DFT results

* ZnTe (I-4m2), neutral Te-on-Zn antisite, under -1% of biaxial strain in the (001) plane, 32-atom cell, Te-rich: DFT-LDA (remark: doubtful: it includes the strain energy of another functional's geometry) formation energy 1.58 eV
* rhombohedral Ga5N2P2As (R3m), neutral point defect V_P (site 2 of 2), 40 atoms per supercell, pure elements as reference: r2SCAN meta-GGA formation energy 2.95 eV
* monoclinic Mg7ZnO8 (C2/m), neutral point defect V_O (site 1 of 4), 32 atoms per supercell, pure elements as reference: MACE-MPA-0 (machine-learned potential) formation energy 7.42 eV
* orthorhombic TaWSi4 (Cmmm), neutral point defect Ta_W, 36 atoms per supercell, pure elements as reference: PET-OMat-S (machine-learned potential) formation energy -0.30 eV
* Al2PAs (P3m1), neutral Al vacancy (next to 3 As and 1 P), 36-atom cell, from the pure elements: SevenNet-l3i5 (machine-learned potential) formation energy 2.91 eV
* monoclinic Ti2SiGe (P2/m), neutral point defect V_Ge, 24 atoms per supercell, pure elements as reference: MACE-MPA-0 (machine-learned potential) formation energy 1.67 eV
* orthorhombic MoGaAs (Fmm2), neutral point defect Mo_As, in-plane strain: +0.8% biaxial, plane: (110), cell size: 27 atoms, μi = μi(pure element): DFT-LDA (remark: doubtful: it includes the strain energy of another functional's geometry) formation energy 2.41 eV
* In2Ga3AlN6 (Cm), neutral Ga vacancy (site 3 of 3), 24-atom cell, from the pure elements: PET-OMat-S (machine-learned potential) formation energy 6.95 eV